Compound; Symmetry; System; Functional; Result
rhombohedral CrSe7F48; R-3, no. 148; -; HSE06+D3; "ρ 3.09 g cm⁻³; E_hull (compound itself excluded from the hull) 9 meV per atom"
orthorhombic Mo7Sc16PoO48; Fmmm, no. 69; -; r2SCANh; net spin moment 0.00 Bohr magnetons per atom
monoclinic Sc5GeSe5; C2/m, no. 12; neutral V(Se) defect, Se-rich; r2SCAN; E_form 4.34 eV
tetragonal HfBa2S4; I4/mmm, no. 139; (0 0 1)-oriented surface; r2SCAN+rVV10; "electron affinity E_ea calculated with a semilocal XC functional 3.47 eV; ionisation potential from a semi-local functional 4.61 eV"
tetragonal InAuSe2; I-42m, no. 121; -; r2SCAN; "ρ 6.74 g cm⁻³; E_hull (compound itself excluded from the hull) -9 meV per atom; atomisation energy per atom 3.19 eV/atom"
hexagonal AlNb3C2; P6_3/mmc, no. 194; Zn(i) defect; r2SCAN; "Zn binding energy (one added atom) -1.12 eV; insertion voltage for a single Zn atom -0.56 V; relaxation volume of one Zn interstitial 8.0 Å3; change in total magnetic moment of the cell on adding one Zn atom 0.00 Bohr magnetons"
tetragonal AlIn2P3; I-4m2, no. 119; Ca(In) defect; r2SCAN, against HSE06's band edges; "acceptor ionisation energy (E_A − E_V) 0.27 eV; deepest defect energy level (above the VBM or below the CBM, whichever is closer) 0.27 eV"
monoclinic ZnC2O4·2H2O; C2/c, no. 15; -; r2SCAN+rVV10; "self-trapped hole level depth 3.12 eV; energy gain upon hole self-trapping 0.86 eV"